With DFT-PBEsol, we obtain for cleavage along a (0001) plane doped with Bi at Co sites in Co (space group P6₃/mmc, No. 194) (4.78 Bi per nm² or 1 per 4 primitive cells of the plane, neutral cell, cut between atomic planes 1.98 Å apart) (remark: this method missed its lab check) a change in relaxed ideal work of fracture per Bi atom (energy at the new surface minus that in the bulk, negative if embrittling) of -3.74 eV and a relative change in relaxed W_sep vs. the pure crystal of -56.6 %.